| formula | symmetry | functional | result |
|---|---|---|---|
| MnInZrS3 | Cmcm | DFT (r2SCAN) | magnitude of CQ(In) 51.7 MHz; highest In NQR frequency 8.56 MHz; Vzz at the Zr nucleus 1.89 ×10²¹ V/m²; EFG asymmetry parameter η at the Zr site 0.38; magnitude of CQ(Zr) 8.05 MHz; highest Zr NQR frequency 2.35 MHz |
| CdMnIn2Cl6 | R-3 | r2SCAN+U+rVV10 | magnitude of CQ(Cl) 18.4 MHz; highest Cl NQR frequency 9.21 MHz |
| BaAu2ZnGa | I-4m2 | DFT (r2SCAN) | magnitude of CQ(Zn) 7.72 MHz; highest Zn NQR frequency 2.32 MHz; Vzz at the Ga nucleus -2.52 ×10²¹ V/m²; EFG asymmetry parameter η at the Ga site 0.00; magnitude of CQ(Ga) 10.4 MHz; highest Ga NQR frequency 5.21 MHz |
| NaLaCr2O8 | I-4m2 | DFT (r2SCAN) | magnitude of CQ(La) 4.41 MHz; highest La NQR frequency 0.945 MHz |
| C26H32Cl2MnN4O2 | P-1 | r2SCAN+rVV10 | magnitude of CQ(O) 7.89 MHz; highest O NQR frequency 2.18 MHz; Vzz at the Cl nucleus 3.16 ×10²¹ V/m²; EFG asymmetry parameter η at the Cl site 0.89; magnitude of CQ(Cl) 6.25 MHz; highest Cl NQR frequency 3.51 MHz |
| LiLaBi | P63/mmc | r2SCAN+rVV10 | magnitude of CQ(La) 24.6 MHz; highest La NQR frequency 5.28 MHz; Vzz at the Bi nucleus 6.82 ×10²¹ V/m²; EFG asymmetry parameter η at the Bi site 0.00; magnitude of CQ(Bi) 69.6 MHz; highest Bi NQR frequency 11.6 MHz |
| BaLaPd2In4 | Amm2 | DFT (r2SCAN) | magnitude of CQ(La) 62.6 MHz; highest La NQR frequency 13.2 MHz |
| SbOF3 | P42/mnm | r2SCAN+rVV10 | magnitude of CQ(O) 11.2 MHz; highest O NQR frequency 3.37 MHz |
| Ho6CoBi2 | P-62m | r2SCAN+rVV10 | magnitude of CQ(Bi) 55.8 MHz; highest Bi NQR frequency 9.30 MHz |
| TaTcS4 | Pm | r2SCAN+rVV10 | magnitude of CQ(Tc) 35.0 MHz; highest Tc NQR frequency 5.83 MHz |
| Ti6NiCu | I4/mmm | DFT (r2SCAN) | magnitude of CQ(Cu) 14.6 MHz; highest Cu NQR frequency 7.28 MHz |
| Zr3Ir2PdZnAl2 | Amm2 | DFT (r2SCAN) | magnitude of CQ(Zn) 8.03 MHz; highest Zn NQR frequency 2.38 MHz; Vzz at the Al nucleus 1.10 ×10²¹ V/m²; EFG asymmetry parameter η at the Al site 0.35; magnitude of CQ(Al) 3.91 MHz; highest Al NQR frequency 1.15 MHz |